Simulation summary

1. delta′-NbN [P63/mmc], neutral N interstitial, 36-atom cell, N-rich: SevenNet-l3i5 (machine-learned potential) defect formation energy 2.94 eV
2. NbWS3Se [P1, no. 1], neutral S vacancy defect (site 6 of 6), 24-atom cell: r²SCAN+D3(BJ) mean density of states in a window of roughly ±0.4 eV centred on EF 0.340 states/eV per atom
3. PtZnGa8, (010)-cut slab, about 12 Å thick (on the ordered crystal's own axes), with Si for the outermost Ga: PW91 mean density of states in a window of roughly ±0.2 eV centred on EF 0.386 states/eV per atom
4. Mo (001), 9.4 Å film: PBEsol workfunction 3.96 eV [expt.: work function = 4.5 eV (single crystal, (001) face, thermionic emission)]
5. β-Cu2HgI4 (101), 16.2 Å film: PBEsol ionization potential (IP) 5.16 eV
6. ordered Ta0.2Nb0.8N (001) [I4/m, no. 87], 6.5 Å film: PBE workfunction 3.09 eV
7. TlF-I, two-dimensional structure, 2 layers: LDA CBM depth below vacuum 2.83 eV
8. IrPd3 [Pm-3m, no. 221]: PBE ρ_calc 14.12 g/cc, average nearest-neighbor distance ⟨dNN⟩ 2.770 Å, length of lattice vector a 3.918 Å, mean separation ⟨d⟩ between palladium and its 12 closest neighbors 2.770 Å, mean separation ⟨d⟩ between iridium and its 12 closest neighbors 2.770 Å
9. MgZn2O3 [I-4m2, no. 119], neutral Zn vacancy defect, 30-atom cell, from the pure elements: vdW-DF-cx defect formation energy 6.38 eV
10. AlBN2 [P3m1, no. 156], neutral N vacancy defect (next to 1 B), under -1% of biaxial strain in the (0001) plane, 36-atom cell: PBE net spin magnetisation per cell 1 μ_B, maximum site-projected spin moment 0.446 μ_B
11. MgO (001), 17.0 Å film: PBE+D4 theoretical bandgap 3.76 eV [expt.: bulk MgO (Fm-3m): band gap = 7.7 eV (direct, optical)]
12. BiSbTe3 [R3m, no. 160]: PET-MAD-S 1.6+D3(BJ) (machine-learned potential) volume per atom 33.9 Å3/atom